Computed values

rhombohedral AuCoS2 (#166) | r²SCAN | averaged LO-phonon energy E_LO: 25 meV
BeCN2 (Cm) | r2SCAN+rVV10 and r2SCAN | averaged LO-phonon energy E_LO: 127 meV